Computed values

compound	symmetry	case	functional	remark	result
bare MgO (100) substrate	-	surface Mg atom (bonded to 5 O, and to O of the adsorbate; 0.1 Å above the adsorbate-free surface's top heavy atom) beside intact adsorbed MeOH, coverage 0.71 per nm²	r²SCAN ΔSCF on r²SCAN+rVV10 geometries	-	Mg 2p3/2 binding energy shift relative to the substrate peak 0.58 eV; Mg 2p3/2 XPS shift due to initial-state effects, measured from the substrate's own peak 0.34 eV; final-state (screening) contribution to the Mg 2p3/2 binding energy shift from the substrate line 0.24 eV
3C-silicon carbide	F-43m	Rh dopant on a C site, charge +1, no free-carrier scattering, 1e20 defects/cm³	HSE06 (partly with r²SCAN force constants) + T-matrix and Boltzmann transport	the same calculation in r2SCAN missed its lab check on dopants that give free carriers; the defect's scattering is probably a little low; may not be converged in the phonon mesh; from a small supercell, whose images affect the defect strongly	lattice thermal conductivity κL at 300 K including only the force-constant perturbation of the defect 280 W/m·K
lone Ag adatom at a step of W(110) whose edge runs along a close-packed row	-	-	RPBE	the same calculation in r2SCAN+rVV10 missed its lab check on barriers	energy barrier for adatom hops across the upper terrace 0.148 eV; step-edge diffusion barrier (hopping along the step's foot) 0.182 eV; step-descent barrier by hopping, from the upper step edge 0.276 eV; Ehrlich–Schwoebel barrier for hopping (step-descent saddle energy minus terrace saddle energy) 0.159 eV
substrate-free Hf0.5Zr0.5O2 film 8 cation layers thick, cut parallel to the (110) plane of the monoclinic P21/c crystal	-	Hf and Zr in alternate planes, with 1 × (O replaced by NH) on each face per 38 Å² cell	r²SCAN+rVV10	not checked against measurements; sensitive to the arrangement of H	⟨d_bond⟩ in cation layer 7 from the higher-E_vac face 2.135 Å; ⟨d_bond⟩ in cation layer 8 from the higher-E_vac face 2.083 Å
AlN(0001) with a full mixed monolayer on the first-layer Al atoms (75% OH, 25% H2O)	-	band of the torsion of OH bonded to Al (mixed with the torsion of OH2 bonded to Al; one mode per cell), 1.0 nm² cell	DFT (PBEsol)	not checked against measurements; the slab has an unscreened polarization field; rough, from few k-points	IR intensity per cell summed over both in-plane directions 2.2 km/mol
silicon	-	F interstitial defect neighboring substitutional Pt, charge 0, spin 1/2, about Cs symmetry, nucleus: Pt with 4 Si at 2.25 to 2.35 Å, part of the defect and with the most spin	r²SCAN on HSE06 geometries	transition-metal guests' couplings missed their lab check; sensitive to the k-mesh; the orbital term is left out, and may be large; in a test radical the isotropic part was over 25% off the all-electron value	axial component (A∥ − A_iso)/2 of the ¹⁹⁵Pt hyperfine tensor 262 MHz
the reaction SiI3OH* → SiI3* + OH* on Si-terminated tetragonal WSi2(112)	-	-	RPBE//rev-vdW-DF2	a lower path, on which other bonds change too, may exist; only an estimate, as no saddle converged; further bonds break past the saddle	Ea,app (from the gas-phase reactant) 0.61 eV
one additional Ca atom in an amorphous SiOₓ network with x = 1.5	-	charge +1, Fermi level at mid-gap, mean over cells' lowest sites	PBEsol on r²SCAN geometries	not checked against measurements; the glass is a bond-switching model; the glass settled further in some cells	insertion energy relative to bulk Ca -0.40 eV; solution energy with a gas-phase Ca atom as reference -2.50 eV
amorphous SiO2 with 4.1 × 10¹⁴ Si-CH3 groups/cm²	-	etch step (*O)2Si(CH3)2 + H2O(g) → (*O)2Si(CH3)(OH) + CH4(g) (H2O replacing CH3), at the Si that starts bonded to O at 1.64, O at 1.65, C at 1.84 and C at 1.85 Å, whose 1.85 Å bond breaks, 1.45 nm² cell	RPBE//r²SCAN+rVV10	r2SCAN+rVV10 missed its lab check on barriers; may include the release of crowding strain; one patch of a glass that a learned potential made; one site of one small amorphous model	activation energy Ea with respect to the adsorbed reactant state 2.33 eV; relative TS energy (separated reactants = 0) 2.29 eV; reverse activation barrier with respect to the adsorbed final state 3.30 eV
gas-phase dissociative electron attachment e⁻ + GaMe2(OAc) → GaMe2 + OAc⁻	-	-	ωB97M-V//ωB97X-D3(BJ)	not checked against measurements	thermochemical reaction threshold ΔE(0 K) 1.84 eV
gas-phase ion-pair formation e⁻ + Hthd → (CH3)3CC(O)CHC(OH)C(CH2)(CH3)2⁺ (rearranged) + H⁻ + e⁻	-	parent molecule: 2,2,6,6-tetramethyl-3,5-heptanedione (enol)	ωB97M-V//ωB97X-D3(BJ)	not checked against measurements	thermochemical reaction threshold ΔE(0 K) 8.71 eV
H-terminated Ge(001)-(2×1) except at the reaction site	-	reaction SiH2CH3* → SiH* + CH4(g) (elimination from an adsorbed fragment; the group's CH3 leaves with one of its own H atoms) at the two atoms of one dimer (Ge-SiH2CH3 and Ge-H), 2.56 nm² cell	transition-state theory on RPBE//r²SCAN+rVV10	not checked against measurements	log₁₀ of the first-order rate constant for crossing the barrier from the start of the path, in s⁻¹, at 300 °C -10.4; log₁₀ of the first-order rate constant for crossing the barrier from the start of the path, in s⁻¹, at 400 °C -6.9; log₁₀ of the first-order rate constant for crossing the barrier from the start of the path, in s⁻¹, at 500 °C -4.3